Simulation summary

F at the Σ7 (321) symmetric tilt boundary with a [1̄11] tilt axis in bcc molybdenum (interstitial, 1.08 solute atoms per nm²) was studied in LAK + Landauer transport (remark: the same calculation in r2SCAN missed its lab check on pure metals' clean boundaries; may not be converged), where its increase in resistance-area product over the clean boundary equals 0.058 fΩ m², its ASR (area-specific resistance) equals 0.860 fΩ m², its average probability of electron reflection equals 49.6 % and its conductance per area from the Landauer formula equals 0.5772 ×10¹⁵ S/m².

Within PBEsol + Landauer transport, Σ11 (113)[11̄0] symmetric tilt grain boundary of CaF2-structured CoSi₂ with substitutional B on Si sites (2.13 solute atoms per nm²) (remark: the same calculation in r2SCAN missed its lab check on pure metals' clean boundaries; may not be converged) is found to have an increase in resistance-area product over the clean boundary of -0.27 fΩ m², an ASR (area-specific resistance) of 1.60 fΩ m², an average probability of electron reflection of 56.4 % and a conductance per area from the Landauer formula of 0.3528 ×10¹⁵ S/m².

the Ti-decorated (101̄3)[12̄10] symmetric tilt grain boundary in hcp Ru (substituting for Ru, 2.25 solute atoms per nm²) was studied in LAK + Landauer transport (remark: the same calculation in r2SCAN missed its lab check on pure metals' clean boundaries; may not be converged), where its increase in resistance-area product over the clean boundary equals 0.125 fΩ m², its ASR (area-specific resistance) equals 0.443 fΩ m², its average probability of electron reflection equals 43.9 % and its conductance per area from the Landauer formula equals 0.9898 ×10¹⁵ S/m².

Within LAK + Landauer transport, P on the Al site at the (112)[11̄0] symmetric tilt grain boundary of θ-CuAl₂ (1.21 solute atoms per nm²) (remark: the same calculation in r2SCAN missed its lab check on pure metals' clean boundaries; may include another fault beside the boundary; a lower structure may exist; may not be converged) is found to have an increase in resistance-area product over the clean boundary of 0.11 fΩ m², an ASR (area-specific resistance) of 0.723 fΩ m², an average probability of electron reflection of 41.3 % and a conductance per area from the Landauer formula of 0.5717 ×10¹⁵ S/m².

Within r²SCAN + Landauer transport, Cu at the Σ3(111)[11̄0] coherent twin boundary in fcc Ir (substituting for Ir, 5.21 solute atoms per nm²) (remark: this method missed its lab check on pure metals' clean boundaries; may not be converged) is found to have an increase in resistance-area product over the clean boundary of 0.398 fΩ m², an ASR (area-specific resistance) of 0.496 fΩ m², an average probability of electron reflection of 48.5 % and a conductance per area from the Landauer formula of 0.9767 ×10¹⁵ S/m².

Within PBEsol + Landauer transport, Ru-for-Ti substitution at the (011) twin boundary of C54-TiSi₂ (0.88 solute atoms per nm², with a the shortest axis and c the longest) (remark: the same calculation in r2SCAN missed its lab check on pure metals' clean boundaries; the solute hardly binds there; the solute's site lies off the boundary plane; may not be converged) is found to have an increase in resistance-area product over the clean boundary of 0.388 fΩ m², an ASR (area-specific resistance) of 1.17 fΩ m², an average probability of electron reflection of 41.7 % and a conductance per area from the Landauer formula of 0.3564 ×10¹⁵ S/m².

B at the Σ7 (321)[-111] symmetric tilt grain boundary in bcc W (interstitial, 2.66 solute atoms per nm²) was studied in PBEsol + Landauer transport (remark: the same calculation in r2SCAN missed its lab check on pure metals' clean boundaries; the solute changed the boundary's structure; may not be converged), where its increase in resistance-area product over the clean boundary equals 0.13 fΩ m², its ASR (area-specific resistance) equals 1.24 fΩ m², its average probability of electron reflection equals 53.0 % and its conductance per area from the Landauer formula equals 0.4285 ×10¹⁵ S/m².

sulfur replacing aluminum at a Σ5 (310)[001] symmetrical tilt boundary in CsCl-structured NiAl (1.29 solute atoms per nm²) was studied in LAK + Landauer transport (remark: the same calculation in r2SCAN missed its lab check on pure metals' clean boundaries; may not be converged), where its increase in resistance-area product over the clean boundary equals 0.263 fΩ m², its ASR (area-specific resistance) equals 0.857 fΩ m², its average probability of electron reflection equals 46.1 % and its conductance per area from the Landauer formula equals 0.5377 ×10¹⁵ S/m².

Within LAK + Landauer transport, Ru at the Σ9 (221)[1-10] symmetric tilt grain boundary in fcc Cu (substituting for Cu, 1.3 solute atoms per nm²) (remark: the same calculation in r2SCAN missed its lab check on pure metals' clean boundaries; the solute hardly binds there; the solute's site lies off the boundary plane; may not be converged) is found to have an increase in resistance-area product over the clean boundary of 0.17 fΩ m², an ASR (area-specific resistance) of 0.425 fΩ m², an average probability of electron reflection of 32.6 % and a conductance per area from the Landauer formula of 0.7668 ×10¹⁵ S/m².

Within LAK + Landauer transport, a symmetric [11̄0] tilt grain boundary on the (112) plane of C11b MoSi₂ containing Zn in place of Mo (1.22 solute atoms per nm²) (remark: the same calculation in r2SCAN missed its lab check on pure metals' clean boundaries; may not be converged; sensitive to the cell, as the crystal has few channels) is found to have an increase in resistance-area product over the clean boundary of -2.3 fΩ m², an ASR (area-specific resistance) of 14.1 fΩ m², an average probability of electron reflection of 62.2 % and a conductance per area from the Landauer formula of 0.04402 ×10¹⁵ S/m².

the O-decorated Σ3(112)/[11̄0] STGB in fcc-Rh (interstitial, 1.41 solute atoms per nm²) was studied in r²SCAN + Landauer transport (remark: this method missed its lab check on pure metals' clean boundaries; the functionals differ widely on the added resistance; may not be converged), where its increase in resistance-area product over the clean boundary equals 0 fΩ m², its ASR (area-specific resistance) equals 0.367 fΩ m², its average probability of electron reflection equals 45.9 % and its conductance per area from the Landauer formula equals 1.251 ×10¹⁵ S/m².

Al on the Ru site at the Σ3 (112)[11̄0] symmetric tilt grain boundary of CsCl-type RuAl (4.59 solute atoms per nm²) was studied in PBEsol + Landauer transport (remark: the same calculation in r2SCAN missed its lab check on pure metals' clean boundaries; the solute changed the boundary's structure; may not be converged), where its increase in resistance-area product over the clean boundary equals 1.3 fΩ m², its ASR (area-specific resistance) equals 1.92 fΩ m², its average probability of electron reflection equals 72.4 % and its conductance per area from the Landauer formula equals 0.3773 ×10¹⁵ S/m².